According to HSE06, C1 Mo8 P3 (P422) has a calculated band gap of 0.0 eV.

According to HISS, Cd substituting for Pd (next to 10 Pd and 4 Te) in Pd13Te3 (Fd-3m) (1 in 26) has a D(E) averaged from about 0.4 eV below to about 0.4 eV above E_F of 0.387 states/eV per atom.

At the HSE06 level, intermetallic Nb2RhAl3 (10-10) (P6_3/mmc) (9.0 Å thin film) shows an electron work function of 3.9 eV.

According to r2SCAN+SOC, the (10-10) surface of PdPtSb2 (P-3m1) (14.3 Å film) (remark: doubtful: it includes the strain energy of another functional's geometry) has a surface energy γ of 0.7 J m⁻².

At the r2SCAN+SOC level, the Mo_Ti defect in intermetallic TiCr2 (Fd-3m) (1 of 8 replaced) shows a D(E) averaged from about 0.4 eV below to about 0.4 eV above E_F of 0.592 states/eV per atom.

At the r2SCAN+D3(BJ)-ATM level, the (10-11) surface of CaMg6Zn6 (P6/mmm) (12.6 Å film) shows an electron work function of 3.9 eV.

At the MS-B86bl level, the Si_P defect in B4 N3 P1 (Amm2) (1 of 8 replaced) shows a calculated highest occupied to lowest unoccupied eigenvalue gap of 0.000 eV.

At the PET-MAD-S 1.6 (machine-learned potential) level, intermetallic Ta7Nb (I4/mmm) shows an elastic modulus C44 of 44.59 GPa and a Poisson's ratio (Voigt–Reuss–Hill average) of 0.388.